Simulation summary

According to LAK on r²SCAN geometries, an In atom (bonded to 5 O at 2.04 to 2.25 Å) (the higher in coupling of 2 such) in amorphous oxide of In and Ga in the atomic ratio 3:1 (sample 1, generated by quenching, no defect introduced) (remark: such values missed their lab check, which had only other elements; a learned potential made the glass) has a quadrupole coupling C_Q of ¹¹⁵In of 238 MHz.

According to LAK on r²SCAN geometries, an In atom (neighbours O at 2.09, 2.10, 2.11, 2.11 and 2.18 Å; nearest metal In at 3.05 Å; 2.42 Å from the defect) at an O vacancy (charge +2; the missing O was bonded to 2 In, 1 Ga and 1 Zn; nearest metals Ga at 2.2 Å, Zn at 2.4 Å, In at 2.4 Å, In at 3.0 Å and Zn at 3.4 Å) in amorphous InGaZnO4 (remark: such values missed their lab check, which had only other elements; a learned potential made the glass) has a quadrupole coupling C_Q of ¹¹⁵In of 139 MHz and a field-gradient asymmetry η of 0.60.

At the HSE06 on r²SCAN geometries level, an In atom (bonded to 5 O; to 6 O without the defect; 2.63 Å from the defect) at an O vacancy (charge +2; the missing O was bonded to 3 In; nearest metals In at 2.3 Å, In at 2.6 Å, In at 2.6 Å, Zn at 2.9 Å and In at 2.9 Å) in amorphous In-Ga-Zn-O (In:Ga:Zn = 5:1:3) (remark: such values missed their lab check, which had only other elements; a learned potential made the glass) shows a quadrupole coupling C_Q of ¹¹⁵In of 82 MHz.

At the HSE06 on r²SCAN geometries level, an In atom (bonded to 6 O; to 5 O without the defect; 2.90 Å from the defect) at interstitial H (charge +1; as a hydroxyl; nearest metals In at 2.5 Å, In at 2.6 Å, In at 2.8 Å, In at 2.9 Å and In at 2.9 Å) in amorphous In-Ga-Zn-O (In:Ga:Zn = 10:1:1) (remark: such values missed their lab check, which had only other elements; a learned potential made the glass; the structure isn't a minimum in HSE06; includes a lasting rearrangement of the glass) shows a quadrupole coupling C_Q of ¹¹⁵In of -402 MHz.

At the LAK on r²SCAN geometries level, an In atom (bonded to 5 O; 3.98 Å from the defect) at an O vacancy (charge +2; the missing O was bonded to 2 In and 1 Zn; nearest metals Zn at 2.0 Å, In at 2.3 Å, In at 2.6 Å, Ga at 3.2 Å and Zn at 3.3 Å) in amorphous In-Ga-Zn oxide (In:Ga:Zn = 3:1:2) (remark: such values missed their lab check, which had only other elements; a learned potential made the glass) shows a quadrupole coupling C_Q of ¹¹⁵In of 174 MHz.

At the LAK on r²SCAN geometries level, an In atom (neighbours O at 2.03, 2.11, 2.18, 2.22 and 2.31 Å; nearest metal In at 3.00 Å; 2.0 Å from the defect) at an O vacancy (charge +2; the missing O was bonded to 2 In and 2 Zn; nearest metals In at 2.0 Å, Zn at 2.4 Å, In at 2.5 Å, Zn at 3.2 Å and Zn at 3.3 Å) in amorphous In-Ga-Zn-O (In:Ga:Zn = 1:1:2) (remark: such values missed their lab check, which had only other elements; a learned potential made the glass; includes a lasting rearrangement of the glass) shows a quadrupole coupling C_Q of ¹¹⁵In of -329 MHz and a field-gradient asymmetry η of 0.54.

According to r²SCAN, an In atom (bonded to 6 O; 3.73 Å from the defect) at interstitial H (charge -1; as a hydroxyl; nearest metals In at 2.4 Å, In at 2.6 Å, In at 2.7 Å, In at 2.8 Å and Ga at 3.1 Å) in amorphous In-Ga oxide (In:Ga = 2:1) (remark: such values missed their lab check, which had only other elements; a learned potential made the glass; metals trap two of the electrons, and in HSE06 such forms are almost never as stable as charge +1) has a quadrupole coupling C_Q of ¹¹⁵In of -106 MHz and a field-gradient asymmetry η of 0.85.

At the LAK on r²SCAN geometries level, an In atom (bonded to 5 O; 3.45 Å from the defect) at an O vacancy (charge +2; the missing O was bonded to 2 In and 1 Ga; nearest metals In at 2.3 Å, In at 2.3 Å, Ga at 2.4 Å, Zn at 2.6 Å and Zn at 3.4 Å) in amorphous In-Ga-Zn oxide (In:Ga:Zn = 4:2:3) (remark: such values missed their lab check, which had only other elements; a learned potential made the glass) shows a quadrupole coupling C_Q of ¹¹⁵In of 234 MHz.

At the r²SCAN with semicore states level, an In atom (bonded to 6 O at 2.06 to 2.43 Å) in amorphous In-Ga-Zn oxide (In:Ga:Zn = 2:2:1) (defect-free, quenched sample 6) (remark: such values missed their lab check, which had only other elements; a learned potential made the glass) shows a quadrupole coupling C_Q of ¹¹⁵In of -285 MHz.

At the r²SCAN level, an In atom (bonded to 6 O; 2.63 Å from the defect) at interstitial H (charge +1; as a hydroxyl; nearest metals In at 2.6 Å, In at 2.7 Å, In at 2.7 Å, In at 2.8 Å and In at 3.0 Å) in amorphous oxide of In and Zn in the atomic ratio 5:1 (remark: such values missed their lab check, which had only other elements; a learned potential made the glass) shows a quadrupole coupling C_Q of ¹¹⁵In of -76 MHz and a field-gradient asymmetry η of 0.44.

According to HSE06 on r²SCAN geometries, an In atom (bonded to 6 O; 3.82 Å from the defect) at an O vacancy holding two H (charge +2; as one H on metal and a hydroxyl; the missing O was bonded to 1 In and 2 Zn; nearest metals Zn at 1.9 Å, In at 2.2 Å, Zn at 2.4 Å, In at 3.1 Å and Zn at 3.6 Å) in amorphous In-Ga-Zn-O (In:Ga:Zn = 2:1:3) (remark: such values missed their lab check, which had only other elements; a learned potential made the glass) has a quadrupole coupling C_Q of ¹¹⁵In of -79 MHz.

According to r²SCAN with semicore states, an In atom (bonded to 6 O at 2.08 to 2.41 Å) in amorphous oxide of In and Zn in the atomic ratio 1:1 (sample 4, generated by quenching, no defect introduced) (remark: such values missed their lab check, which had only other elements; a learned potential made the glass) has a quadrupole coupling C_Q of ¹¹⁵In of 257 MHz.

At the LAK on r²SCAN geometries level, an In atom (bonded to 6 O at 2.11 to 2.25 Å) (the higher in coupling of 2 such) in amorphous In2O3 (defect-free, quenched sample 4) (remark: such values missed their lab check, which had only other elements; a learned potential made the glass) shows a quadrupole coupling C_Q of ¹¹⁵In of 178 MHz.

At the HSE06 on r²SCAN geometries level, an In atom (bonded to 6 O; 3.92 Å from the defect) at an O vacancy holding one H (charge -1; as H on metal; the missing O was bonded to 2 In and 2 Zn; nearest metals Ga at 1.6 Å, In at 1.6 Å, Zn at 2.1 Å, Ga at 3.2 Å and Zn at 3.4 Å) in amorphous In-Ga-Zn-O (In:Ga:Zn = 3:1:1) (remark: such values missed their lab check, which had only other elements; a learned potential made the glass; it may ionize in a larger cell; metals trap two of the electrons, and in HSE06 such forms are almost never as stable as charge +1) shows a quadrupole coupling C_Q of ¹¹⁵In of 164 MHz.

At the r²SCAN with semicore states level, an In atom (bonded to 6 O at 2.08 to 2.35 Å) in amorphous oxide of In and Ga in the atomic ratio 1:1 (sample 4, generated by quenching, no defect introduced) (remark: such values missed their lab check, which had only other elements; a learned potential made the glass; the sign means little, as η is near 1) shows a quadrupole coupling C_Q of ¹¹⁵In of 181 MHz.

At the r²SCAN level, an In atom (bonded to 5 O; to 4 O without the defect; 3.22 Å from the defect) at interstitial H (charge -1; as a hydroxyl; nearest metals Zn at 2.4 Å, Ga at 2.5 Å, Zn at 2.6 Å, In at 2.8 Å and In at 3.0 Å) in amorphous In-Ga-Zn oxide (In:Ga:Zn = 5:1:6) (remark: such values missed their lab check, which had only other elements; a learned potential made the glass; it may ionize in a larger cell; metals trap two of the electrons, and in HSE06 such forms are almost never as stable as charge +1) shows a quadrupole coupling C_Q of ¹¹⁵In of 199 MHz and a field-gradient asymmetry η of 0.43.